Computed values

formula, case, functional, remark, work function [eV]
NiClI, "two-dimensional structure, ε_biax = +1.2% in plane", PBEsol, doubtful, 4.80
NbSe2, "sheet, +1.5% uniaxial strain in its plane, at right angles to a shortest lattice vector", PBEsol, -, 5.62
TiGePTe2, two-dimensional structure, PBEsol+SOC, doubtful, 4.93
ReMoS2Se2, "two-dimensional structure, ε_biax = +1% in plane", LDA, doubtful, 4.44
Re2S3Se, two-dimensional structure, PBE, doubtful, 4.26
ZrSSe, "two-dimensional structure, in the unit cell of TiSSe", PBEsol, doubtful, 5.49
TaTe2, sheet, PBE, -, 4.82
carbon, "two-dimensional structure, εyy = +2%, other strain components zero, y in-plane and ⊥ shortest lattice vector", HSE06, doubtful, 4.36
MoSeTe, "two-dimensional structure, ε_biax = +4.5% in plane", r²SCAN+rVV10, -, 4.99
TaWMoS6, "sheet, -1.2% biaxial strain in its plane", r²SCAN, -, 5.88
SnGeBi4S8, two-dimensional structure, optB88-vdW, doubtful, 6.40
MoReTe4, two-dimensional structure, r²SCAN, -, 4.49
TiSeTe, two-dimensional structure, PBEsol, -, 5.26
VTaAs2Br2, two-dimensional structure, LDA, doubtful, 4.22
PdTaNbS6, sheet, PBE, -, 5.54
TaWS4, two-dimensional structure, PBE, -, 5.83
vanadium(IV) telluride, two-dimensional structure, PBEsol, -, 4.68
MoSnS4, sheet, r²SCAN, -, 5.85
GeSb2Se4, "sheet, +2% uniaxial strain in its plane, at right angles to a shortest lattice vector, other dimensions held", LDA, doubtful, 4.97
MnPTe3, two-dimensional structure, r²SCAN, -, 4.24
niobium disulphide, two-dimensional structure, PBE, -, 6.07
CdSiSeTe2, "two-dimensional structure, εyy = +1%, other strain components zero, y in-plane and ⊥ shortest lattice vector", PBEsol, doubtful, 4.78
Sn2TeSSe2, two-dimensional structure, r²SCAN, doubtful, 5.30
HfTaSe4, "two-dimensional structure, +2% in-plane uniaxial strain perpendicular to the shortest lattice vector", PBE, -, 4.84